Q: What does r²SCAN+rVV10 give for the reaction O-H* + Hf(NMe2)4 → O-Hf(NMe2)3* + HNMe2 (Hf(NMe2)4 = tetrakis(dimethylamido)hafnium) at a full inhibitor layer of benzotriazole (bound by benzotriazole + OH* → C6H4N3* + H2O; 4.2 per nm²), less one molecule per cell, on amorphous HfO2 with 6.7 OH per nm² (1.19 nm² cell) (remark: not checked against measurements; a surface atom is drawn up, over an unknown barrier; one patch of a glass that a learned potential made)?
A: The reaction energy (from the separated reactants to the adsorbed products) is 0.64 eV and the reaction energy (from the separated reactants to the separated products) is 0.00 eV.

Q: What does r²SCAN+rVV10 give for the reaction Ru(cymene)(chd·H)* + H2 → RuH(cymene)* + chd·H2 on product state of O-H* + Ru(cymene)(chd) → O-Ru(cymene)(chd·H)* on amorphous SiO2 with 4.1 OH per nm² (in-plane cell area 1.45 nm²) (remark: not checked against measurements; a structure isn't fully relaxed; one patch of a glass that a learned potential made; the precursor's own reaction is doubtful; the slab has a lower form)?
A: The reaction energy (from the separated reactants to the adsorbed products) is 0.91 eV, the reaction energy (from the separated reactants to the separated products) is 0.99 eV and the desorption energy of the gaseous product is 0.08 eV.

Task: estimate the r²SCAN+rVV10 result for the reaction ZrCp(NMe2)3 → Zr(C5H5)(NMe2)2* + NMe2* (ZrCp(NMe2)3 = (cyclopentadienyl)tris(dimethylamido)zirconium) on pristine TiN(100) (in-plane cell area 1.16 nm²) (remark: not checked against measurements).
Answer: reaction energy (from the separated reactants to the adsorbed products) -2.86 eV